Sr₃Mg₂Sn₄ [C2/m, #12] by DFT (r2SCAN) => mean imaginary dielectric constant ε₂ due to interband transitions at wavelengths of 800 to 2500 nm 9.5
La₃Rh₂Pd₂Sn₄ [Immm, #71] by DFT (r2SCAN) => mean imaginary dielectric constant ε₂ due to interband transitions at wavelengths of 800 to 2500 nm 32
La2MgPd3P4 [P-4m2] by DFT (r2SCAN) => mean imaginary dielectric constant ε₂ due to interband transitions at wavelengths of 800 to 2500 nm 21
Pd₁₂CuZn₃ [P4/mmm, #123] by DFT (r2SCAN) => mean imaginary dielectric constant ε₂ due to interband transitions at wavelengths of 800 to 2500 nm 40
Pd₆InGe [P4/mmm, #123] by DFT (r2SCAN) => mean imaginary dielectric constant ε₂ due to interband transitions at wavelengths of 800 to 2500 nm 35
Zr₂GaTe [Cmcm, #63] by r2SCAN+rVV10 => mean imaginary dielectric constant ε₂ due to interband transitions at wavelengths of 800 to 2500 nm 21
SrCu5As3 [Cmcm] by DFT (r2SCAN) => mean imaginary dielectric constant ε₂ due to interband transitions at wavelengths of 800 to 2500 nm 22
Nb3SnB2 [P63/mmc] by DFT (r2SCAN) => mean imaginary dielectric constant ε₂ due to interband transitions at wavelengths of 800 to 2500 nm 29
Rh2TiGa [I4/mmm] by DFT (r2SCAN) => mean imaginary dielectric constant ε₂ due to interband transitions at wavelengths of 800 to 2500 nm 15
Mg₄HfAu₅ [P4/mmm, #123] by DFT (r2SCAN) => mean imaginary dielectric constant ε₂ due to interband transitions at wavelengths of 800 to 2500 nm 44
Ta₄Ga₂N [Pbam, #55] by DFT (r2SCAN) => mean imaginary dielectric constant ε₂ due to interband transitions at wavelengths of 800 to 2500 nm 30
FePd₄Cu [Cmmm, #65] by DFT (r2SCAN) => mean imaginary dielectric constant ε₂ due to interband transitions at wavelengths of 800 to 2500 nm 40
Ca₃Sc₂HfAs₆ [C2/m, #12] by DFT (r2SCAN) => mean imaginary dielectric constant ε₂ due to interband transitions at wavelengths of 800 to 2500 nm 13
La₃Mn₂N₆ [I4/mmm, #139] by DFT (r2SCAN) => mean imaginary dielectric constant ε₂ due to interband transitions at wavelengths of 800 to 2500 nm 7.4
Ba₃Zn₂Bi₄ [C2/m, #12] by r2SCAN+rVV10 => mean imaginary dielectric constant ε₂ due to interband transitions at wavelengths of 800 to 2500 nm 4.0
Y₂Ir₂Si₂C [C2/m, #12] by DFT (r2SCAN) => mean imaginary dielectric constant ε₂ due to interband transitions at wavelengths of 800 to 2500 nm 27